First-principles data

Compound & Space group & System & Theory & Remark & Result \\
\hline
titanium monosilicide & Pnma, no. 62 & solute Ir atoms, rich limits from the elemental reference phases or the onset of spontaneous vacancy formation, neglecting secondary compound phases & DFT-r2SCAN & this method missed its lab check & Q (V_Ti mechanism, equilibrium, Ti-rich, from the most stable site) 8.89 eV; equilibrium Ea for Ti-vacancy-assisted diffusion from the ground-state site, Si-rich 4.54 eV \\
dititanium nitride & P42/mnm, no. 136 & solute Re atoms, rich limits from the elemental reference phases or the onset of spontaneous vacancy formation, neglecting secondary compound phases & optB86b-vdW on r2SCAN geometries & the same calculation in r2SCAN missed its lab check & Q (V_Ti mechanism, equilibrium, Ti-rich, from the most stable site) 7.09 eV; equilibrium Ea for Ti-vacancy-assisted diffusion from the ground-state site, N-rich 4.91 eV \\